Simulation summary

OH-terminated amorphous Al₂O₃ (7.2 OH nm⁻²), tricarbonyl(cycloheptatriene)molybdenum adsorbed on a full inhibitor layer of butylphosphonic acid (bound by BuPO3H2 + OH* → PC4H10O3* + H2O; 5.4 per nm²), A = 1.11 nm² per cell / transition-state theory on optB88-vdW//r²SCAN+rVV10 (remark: not checked against measurements; one patch of a glass that a learned potential made; the reference layer relaxed to a lower form; the slab has a lower form; with estimated vibrations) / Arrhenius activation energy of molecular desorption at 250 °C 0.84 eV / lg(k_des/s⁻¹), molecular desorption, T = 150 °C 7.9 / lg(k_des/s⁻¹), molecular desorption, T = 250 °C 9.8 / lg(k_des/s⁻¹), molecular desorption, T = 350 °C 11.1
OH-terminated amorphous HfO₂ (6.7 OH nm⁻²), tetrakis(dimethylamido)hafnium adsorbed on a full inhibitor layer of 1,2,4-triazole (bound by triazole + OH* → C2H2N3* + H2O; 4.2 per nm²), A = 1.19 nm² per cell / transition-state theory on rev-vdW-DF2//r²SCAN+rVV10 (remark: not checked against measurements; one patch of a glass that a learned potential made; with estimated vibrations) / Arrhenius activation energy of molecular desorption at 250 °C 1.09 eV / lg(k_des/s⁻¹), molecular desorption, T = 150 °C 9.1 / lg(k_des/s⁻¹), molecular desorption, T = 250 °C 11.6
methylated amorphous SiO2 (a model of SiOCH), with 2.8 Si-CH3 and 1.4 OH per nm², MoO2Br2 adsorbed, 1.45 nm² cell / transition-state theory on rev-vdW-DF2//r²SCAN+rVV10 (remark: not checked against measurements; one patch of a glass that a learned potential made; the slab may have a lower form) / Arrhenius activation energy of molecular desorption at 250 °C 0.51 eV / lg(k_des/s⁻¹), molecular desorption, T = 150 °C 11.3 / lg(k_des/s⁻¹), molecular desorption, T = 250 °C 12.5
bare (110) face of molybdenum, MoO2Cl2 adsorbed on a full inhibitor layer of chlorotrimethylsilane (bound by SiMe3Cl → SiC3H9* + Cl*; 2.0 per nm²), less one molecule per cell,, A = 1.54 nm² per cell / transition-state theory on rev-vdW-DF2//r²SCAN+rVV10 (remark: not checked against measurements; with estimated vibrations) / Arrhenius activation energy of molecular desorption at 400 °C 4.78 eV / lg(k_des/s⁻¹), molecular desorption, T = 250 °C -27.9 / lg(k_des/s⁻¹), molecular desorption, T = 400 °C -17.6 / lg(k_des/s⁻¹), molecular desorption, T = 550 °C -11.1
bare (100) face of TiN, MoCl5 adsorbed on a full inhibitor layer of aniline (bound by aniline → C6H6N* + ½ H2; 4.5 per nm²), A = 1.78 nm² per cell / transition-state theory on optB88-vdW//r²SCAN+rVV10 (remark: not checked against measurements; it binds more strongly between the inhibitors; its electronic state is in doubt; the adsorbed precursor is ionized, so this holds only at about one per cell; with estimated vibrations) / Arrhenius activation energy of molecular desorption at 400 °C 1.02 eV / lg(k_des/s⁻¹), molecular desorption, T = 250 °C 7.0 / lg(k_des/s⁻¹), molecular desorption, T = 400 °C 9.2 / lg(k_des/s⁻¹), molecular desorption, T = 550 °C 10.6
bare Ru(0001), bis(ethylcyclopentadienyl)ruthenium adsorbed on a full inhibitor layer of trimethoxy(propyl)silane (bound by Si(nPr)(OMe)3 → SiC6H15O3* + ½ H2; 1.9 per nm²), less one molecule per cell,, 1.57 nm² cell / transition-state theory on r²SCAN+rVV10 (remark: not checked against measurements; with estimated vibrations) / Arrhenius activation energy of molecular desorption at 250 °C 1.47 eV / log10(ν_des / s⁻¹) for desorption of the intact molecule at 250 °C 18.5 / lg(k_des/s⁻¹), molecular desorption, T = 150 °C 0.9 / lg(k_des/s⁻¹), molecular desorption, T = 250 °C 4.3 / lg(k_des/s⁻¹), molecular desorption, T = 350 °C 6.6
amorphous Si3N4 with 4.3 NH2 and 4.3 NH per nm², tetrakis(ethylmethylamido)hafnium adsorbed on a full inhibitor layer of acetylacetone (enol) (bound by Hacac + NH2* → C5H7O2* + NH3; 3.4 per nm²), less one molecule per cell,, 1.16 nm² cell / transition-state theory on ωB97M-V//r²SCAN+rVV10 (remark: not checked against measurements; crowded by its periodic images; one patch of a glass that a learned potential made; the slab has a lower form; with estimated vibrations) / Arrhenius activation energy of molecular desorption at 250 °C 1.18 eV / lg(k_des/s⁻¹), molecular desorption, T = 150 °C 7.8 / lg(k_des/s⁻¹), molecular desorption, T = 250 °C 10.5 / lg(k_des/s⁻¹), molecular desorption, T = 350 °C 12.4
bare (110) face of tungsten, tetrakis(tert-butoxo)hafnium adsorbed on a full inhibitor layer of pyridine (bound by pyridine → C5H4N* + ½ H2; 4.7 per nm²), A = 1.48 nm² per cell / transition-state theory on optB88-vdW//r²SCAN+rVV10 (remark: not checked against measurements; with estimated vibrations) / Arrhenius activation energy of molecular desorption at 250 °C 1.12 eV / lg(k_des/s⁻¹), molecular desorption, T = 150 °C 7.4 / lg(k_des/s⁻¹), molecular desorption, T = 250 °C 10.0 / lg(k_des/s⁻¹), molecular desorption, T = 350 °C 11.7
amorphous Ta2O5 with 4.7 OH per nm², butylphosphonic acid adsorbed, 1.27 nm² cell / transition-state theory on ωB97M-V//r²SCAN+rVV10 (remark: not checked against measurements; one patch of a glass that a learned potential made; the slab has a lower form) / Arrhenius activation energy of molecular desorption at 250 °C 2.19 eV / lg(k_des/s⁻¹), molecular desorption, T = 150 °C -5.1 / lg(k_des/s⁻¹), molecular desorption, T = 250 °C -0.1 / lg(k_des/s⁻¹), molecular desorption, T = 350 °C 3.3 / lg(k_des/s⁻¹), molecular desorption, T = 450 °C 5.7
bare Pt(111), MoCl5 adsorbed on a full inhibitor layer of (dimethylamino)trimethylsilane (bound by SiMe3(NMe2) → SiC5H14N* + ½ H2; 1.8 per nm²), less one molecule per cell,, 1.67 nm² cell / transition-state theory on rev-vdW-DF2//r²SCAN+rVV10 (remark: not checked against measurements; its electronic state is in doubt; with estimated vibrations) / Arrhenius activation energy of molecular desorption at 400 °C 2.93 eV / lg(k_des/s⁻¹), molecular desorption, T = 250 °C -10.1 / lg(k_des/s⁻¹), molecular desorption, T = 400 °C -3.8 / lg(k_des/s⁻¹), molecular desorption, T = 550 °C 0.2